DFT results

PdSe<sub>2</sub> in Pa-3, (010)-oriented surface, 6.3 Å slab | PBE | γ<sub>surf</sub>: 0.19 J/m²
tetragonal C<sub>2</sub>La, (001)-oriented surface, 6.6 Å slab | PBE | γ<sub>surf</sub>: 0.77 J/m²
Al<sub>2</sub>BaTe<sub>4</sub> in I422, (100)-oriented surface, 16.9 Å slab | PBEsol | γ<sub>surf</sub>: 0.22 J/m²
Cd<sub>5</sub>S<sub>4</sub>Se in Imm2, (100)-oriented surface, 6.2 Å slab | r2SCAN (remark: doubtful: it includes the strain energy of another functional's geometry) | γ<sub>surf</sub>: 0.47 J/m²
FeMo<sub>2</sub> in Fmmm, (001)-oriented surface, 19.3 Å slab | PET-OMat-S (machine-learned potential) | γ<sub>surf</sub>: 2.88 J/m²
HfWO4 in P21, (100) surface, 5.0 Å film | PET-MAD-S 1.6+D3(BJ) (machine-learned potential) | γ<sub>surf</sub>: 1.43 J/m²
CO<sub>4</sub>Si in C222<sub>1</sub>, (110)-oriented surface, 4.4 Å slab | PBEsol | γ<sub>surf</sub>: 0.50 J/m²
HfN<sub>2</sub>Zr in I4<sub>1</sub>/amd, (001)-oriented surface, 9.1 Å slab | r2SCAN (remark: doubtful: it includes the strain energy of another functional's geometry) | γ<sub>surf</sub>: 1.70 J/m²
CoNi<sub>2</sub>Si<sub>6</sub> in P-3m1, (10-10)-oriented surface, 6.6 Å slab | PET-OMat-S (machine-learned potential) | γ<sub>surf</sub>: 1.49 J/m²
CSi2 in C2/m, (010) surface, 6.5 Å film | Tersoff (force field) | γ<sub>surf</sub>: 1.55 J/m²
PbSSnTe in Pmmn, (100)-oriented surface, 4.4 Å slab | PET-MAD-S 1.6 (machine-learned potential) | γ<sub>surf</sub>: 0.19 J/m²
FeNi3B4 in Amm2, (010) surface, 7.1 Å film | r2SCAN (remark: doubtful: it includes the strain energy of another functional's geometry) | γ<sub>surf</sub>: 2.48 J/m²